Computed values

1. hexagonal gallium nitride, complex of H in an interstitial position and Mg at the Ga position, in its lowest form at each charge: r2SCAN (remark: not checked against measurements) defect relaxation volume for q = 0 5.8 Å³, strain derivative of the formation energy in charge state 0 under tensile biaxial strain in the (001) plane -102 meV/%, strain derivative of the defect formation energy for uniaxial stress along [100] (tensile strain positive), charge state 0, minimum over defect orientations -63 meV/%, strain derivative of the defect formation energy for uniaxial stress along [100] (tensile strain positive), charge state 0, maximum over defect orientations -20 meV/%